Computed values

[r2SCAN] Ga2In3Sr3 (Cmcm): states at the Fermi level = 0.25 per eV per atom
[r2SCAN] Pd8Si (I4/mmm): electrons per atom (filled shells, Pd 4d) = 9.3, band centre from the Fermi level (filled shells, Pd 4d) = -2.72 eV, electrons per atom (filled shells, Si 3p) = 2.5, band centre from the Fermi level (filled shells, Si 3p) = -4.56 eV
[r2SCAN] O7Rb6Si2 (P2_1/c): elastic constant (C44) = 24.7 GPa, elastic constant (C55) = 18.9 GPa, elastic constant (C66) = 20.8 GPa, elastic constant (C15) = 1.5 GPa, elastic constant (C25) = 2.4 GPa, elastic constant (C35) = -2.2 GPa
[r2SCAN] IrAgZn2 (Fm-3m): volume = 14.3 Å³ per atom
[r2SCAN] Al4Ca2Ga3In (P-4m2): formation energy = -0.32 eV per atom
[r2SCAN] Zr2Ni (C2/m): interband ε2 (0.5 eV) = 71, interband ε2 (0.75 eV) = 53, interband ε2 (1 eV) = 41, interband ε2 (1.25 eV) = 35, interband ε2 (1.5 eV) = 35, interband ε2 (2 eV) = 25
[r2SCAN] AuTa2 (I4/mmm): absorption of a small sphere in water (400 to 700 nm) = 13 μm²/μm³, absorption of a small sphere in water (700 to 1350 nm) = 4.4 μm²/μm³
[r2SCAN] Ag5Ga2Sn (Immm): mean Bader basin volume (Ag) = 18.2 Å³, mean Bader basin volume (Ga) = 16.1 Å³, mean Bader basin volume (Sn) = 23.1 Å³
[r2SCAN] Fe3MoTi4 (P4/mmm): shear modulus = 83.2 GPa, Young's modulus = 219 GPa, Poisson ratio = 0.32, density = 7.01 g/cm³, hydrostatic bulk modulus = 197 GPa, universal anisotropy index = 0.19
[r2SCAN] Al3AuHf2 (Fmmm): mean Bader charge (Hf) = 1.19 e, mean Bader charge (Au) = -2.57 e, mean Bader charge (Al) = 0.07 e
[r2SCAN] sillenite-type Bi12O20Si: electron density of states mass = 2.4 m_e, effective density of conduction states at 300 K = 9.1e+19 per cm³, distance to the next conduction band = 0.00 eV, hole mass = 3.8 m_e, hole density of states mass = 5.7 m_e, effective density of valence states at 300 K = 3.4e+20 per cm³
[r2SCAN+rVV10] SSn (R3m): field gradient Vzz (Sn) = -1.27 ×10²¹ V/m², field gradient's asymmetry (Sn) = 0.00, field gradient Vzz (S) = -0.54 ×10²¹ V/m², field gradient's asymmetry (S) = 0.00, quadrupole coupling size (S) = 0.908 MHz, highest NQR line (S) = 0.454 MHz
[r2SCAN] CaHg2 (P6/mmm): field gradient Vzz (Ca) = -0.05 ×10²¹ V/m², field gradient's asymmetry (Ca) = 0.00, quadrupole coupling size (Ca) = 0.050 MHz, highest NQR line (Ca) = 0.011 MHz
[r2SCAN+rVV10] C15H22AlNO (P-1): electron density of states mass = 3.2 m_e, effective density of conduction states at 300 K = 1.4e+20 per cm³, distance to the next conduction band = 0.37 eV, hole mass = 8.9 m_e, hole density of states mass = 8.2 m_e, effective density of valence states at 300 K = 5.9e+20 per cm³
[r2SCAN] HfIn4Mg2 (Cmmm): elastic constant (C11) = 87.0 GPa, elastic constant (C12) = 53.3 GPa, elastic constant (C13) = 41.0 GPa, elastic constant (C22) = 109 GPa, elastic constant (C23) = 34.0 GPa, elastic constant (C33) = 94.4 GPa
[r2SCAN] AlBiCa2O6 (P2_1/c): gap slope with pressure = 47.3 meV/GPa, calculated gap slope with log volume = -7.59 eV, calculated least direct gap slope with log volume = -8.21 eV, hydrostatic bulk modulus = 160 GPa
[r2SCAN+rVV10] Sr2SeS (R-3m): shear modulus = 33.3 GPa, Young's modulus = 81.9 GPa, Poisson ratio = 0.23, density = 4.13 g/cm³, hydrostatic bulk modulus = 50.3 GPa, universal anisotropy index = 0.61
[r2SCAN+SOC] CdZnO2 (P3m1): valence spin splitting = 0.00 meV, valence spin splitting coefficient α = 0.11 eV Å, conduction spin splitting = 0.00 meV, conduction spin splitting coefficient α = 0.09 eV Å
[r2SCAN] Al3CrMg2S8 (R-3m): electron density of states mass = 2.5 m_e, effective density of conduction states at 300 K = 9.7e+19 per cm³, distance to the next conduction band of its spin = 0.33 eV, hole mass = 1.6 m_e, hole density of states mass = 4.5 m_e, effective density of valence states at 300 K = 2.4e+20 per cm³
[r2SCAN] GeO6PdSb (C2/c): quadrupole coupling size (Sb) = 126 MHz, highest NQR line (Sb) = 34.0 MHz
[r2SCAN+rVV10] Ra2S2Se2Si (P2_1/m): nearest neighbours (Si–S) = 2.12 Å, nearest neighbours (Si–Se) = 2.28 Å, nearest neighbours (Ra–S) = 3.28 Å
[r2SCAN] FeNi15Zn4 (P4/mmm): volume = 11.0 Å³ per atom
[r2SCAN] AgBa5Ga2 (I4/mcm): electrons per atom (filled shells, Ba 5p) = 6.0, band centre from the Fermi level (filled shells, Ba 5p) = -14.40 eV, electrons per atom (filled shells, Ag 4d) = 9.9, band centre from the Fermi level (filled shells, Ag 4d) = -4.66 eV, electrons per atom (filled shells, Ga 4s) = 1.5, band centre from the Fermi level (filled shells, Ga 4s) = -5.58 eV
[r2SCAN] CaSi8Sr3 (R32): colour CIELAB (L*) = 77, colour CIELAB (a*) = 1, colour CIELAB (b*) = 0.00, colour CIELAB (C*) = 1